First-principles data

We ran harmonic transition-state theory on RPBE//rev-vdW-DF2 on the surface reaction CH2CHCHCH2_ads → CH2CHCHCH_ads + H_ads on single-crystal Ir(100) and found that its log10 of the forward rate constant in s⁻¹ at 200 °C is 8.6, its log10 of the forward rate constant in s⁻¹ at 300 °C is 9.3, its log10 of the forward rate constant in s⁻¹ at 400 °C is 9.8, its common logarithm of the rate constant of the back reaction in s⁻¹ per site, at 300 °C and unit coverages is 7.0 and its log10 of the reaction probability per incident gas molecule at 300 °C is 0.0.

We ran harmonic transition-state theory on rev-vdW-DF2 on the reaction Rh(EtCp)(cod)* → Rh(EtCp)* + cod* on Rh(211) precovered with 7.9 NH per nm² (1.78 nm² cell, cod: 1,5-cyclooctadiene) (remark: this method missed its lab check on clean surfaces' barriers; DFT didn't follow the whole path; may be too fast, as any rise to the separated fragments isn't counted) and found that its log10 of the forward rate constant in s⁻¹ at 200 °C is -5.9, its log10 of the forward rate constant in s⁻¹ at 300 °C is -2.5, its log10 of the forward rate constant in s⁻¹ at 400 °C is -0.1 and its log10(sr) at 300 °C, with sr the reactive sticking coefficient without blocking by the layer is -12.7.

When the reaction Ru(cyclo[CCHCHCHCHCH])(chd)* → Ru(chd)* + cyclo[CCHCHCHCHCH]* on Ru(0001) (chd: 1,3-cyclohexadiene) is calculated with harmonic transition-state theory on r²SCAN+rVV10//rev-vdW-DF2 (remark: the same calculation in rev-vdW-DF2 missed its lab check on barriers; an adsorbate's ring lies on the surface, and has nearly left its metal), the log10 of the forward rate constant in s⁻¹ at 200 °C is 7.9, the log10 of the forward rate constant in s⁻¹ at 300 °C is 8.8 and the log10 of the forward rate constant in s⁻¹ at 400 °C is 9.5.

We ran harmonic transition-state theory on optB88-vdW//rev-vdW-DF2 on Mo(CH2CHCHCH2)3* + O* → Mo(CH2CHCHCH2)2(CH2CHCCH2)* + OH* on Mo(110) (9.1 O/nm² precoverage) (slab area 1.75 × 10⁻¹⁴ cm² per cell) (remark: the same calculation in rev-vdW-DF2 missed its lab check on clean surfaces' barriers; may be too fast, as any rise to the separated fragments isn't counted) and found that its log10 of the forward reaction rate per site in s⁻¹ at unit coverages and 200 °C is 1.5, its log10 of the forward reaction rate per site in s⁻¹ at unit coverages and 300 °C is 3.9 and its log10 of the forward reaction rate per site in s⁻¹ at unit coverages and 400 °C is 5.6.